Computed values

Calculations on perovskite SrTiO3 with 1 La for Sr and 1 Al for Ti in 4 formula units (lowest arrangement found, (001) film clamped to the lattice of SrVO3, space group P2) with r2SCAN+rVV10 (remark: not checked against measurements; for one orientation of the dopants) yield an effective coordination number of La of 10.9, a largest lanthanum shift from the ideal position of 0.09 angstrom, an avg. bond distance for Ti of 1.943 angstrom, a d_min of Ti bonds of 1.927 angstrom, an effective coordination number of Ti of 6 and a largest titanium shift from the ideal position of 0.03 angstrom. Calculations on the aqueous oxidation of the Si-C bond of Si(OSiH3)3-CH3 (a cluster model of a low-k organosilicate) by peracetic acid (3 extra explicit H2O, [etchant] = 1 M, multistep oxidation pathway) with ωB97M-V/SMD//B3LYP-D4 (remark: this method missed its lab check; probably too high, as this functional overestimates saddles with a long O-O bond) yield a gas-phase electronic contribution to ΔG‡ at 25 °C of 103.4 kJ/mol, a continuum solvation component of the Gibbs free energy barrier at 25 °C of -6.7 kJ/mol, a ZPE contribution to ΔG‡ at 25 °C of 8.2 kJ/mol, a ΔH_therm contribution to ΔG‡(25 °C) of -5.6 kJ/mol and a −TΔS‡ at 25 °C of 70.6 kJ/mol. Calculations on a Hg substitutional on Si (Hg_Si) in 4H-SiC (hexagonal Si site, spin moment 2 μB in charge state 0 and 1 μB in charge state -1) with r²SCAN (remark: this method missed its lab check) yield a (-1/0) level relative to the valence band maximum of 0.79 eV and a (-1/0) level's depth below the conduction band minimum of 1.82 eV. Calculations on the HBr(a) → Br(a) + H(a) dissociation step on the Mo(111) facet with harmonic transition-state theory on r2SCAN+rVV10//rev-vdW-DF2 (remark: the same calculation in rev-vdW-DF2 missed its lab check on barriers; the saddle is mainly another motion than the bond's breaking) yield a log10 of the forward rate coefficient in s⁻¹ at 200 °C of 12.7, a log10 of the forward rate coefficient in s⁻¹ at 300 °C of 12.8, a log10 of the forward rate coefficient in s⁻¹ at 400 °C of 12.8, a log10 of the reverse rate coefficient in s⁻¹ per surface site at 300 °C, for unit coverages of the reacting species of -11.3 and a log10 of the reactive sticking probability at 300 °C of 0.0. Calculations on a Cr substitutional on Si (Cr_Si) in low quartz (SiO2) with DD-RSH-CAM (remark: this method missed its lab check on levels) yield a zero-phonon transition energy for hole capture by the q = -1 defect of 5.67 eV, a relaxation energy for hole capture in charge state -1 of 1.82 eV, a ⟨ħω⟩ (h⁺ capture, initial q = -1) of 103 meV, a classical hole capture barrier from the configuration coordinate diagram (initial charge -1) of 2.04 eV, a free-to-bound emission peak (radiative hole capture, initial q = -1) of 3.85 eV and a PL FWHM (300 K, hole capture, initial charge -1) of 1.04 eV. Calculations on a C atom (bonded to 1 H at 1.08 Å and 3 Si at 1.86 to 1.87 Å; bonded to the added H; 3.9 Å into the 4H-SiC from the interface at the Si face (0001) of 4H-SiC) at a Si vacancy with added 4 H (charge 0; 3.2 Å into the 4H-SiC from the interface at the Si face (0001) of 4H-SiC) in a stack of SiO2 on polar 4H-SiC surfaces with HSE06 ΔSCF (remark: atoms' shifts narrowly missed their lab check; one small model of the interface) yield a C 1s core-level shift relative to the same atom in the defect-free structure of 0.03 eV. Calculations on a Ti substitutional on Si (Ti_Si) in tetragonal HfSiO4 (I41/amd, tetragonal) with r2SCAN with HSE06 band edges (remark: the carriers may be the host's own; a charge may not be stable; a further charge may be stable; this method missed its lab check) yield a lowest stable net charge of -2 e. With ωB97M-V//ωB97X-D3(BJ), we obtain for the gas-phase dissociation TiOCl2⁻ → TiCl2 + O⁻ (remark: not checked against measurements; unsure, as CCSD(T) disagrees) a ΔE_diss(0 K) of 7.43 eV.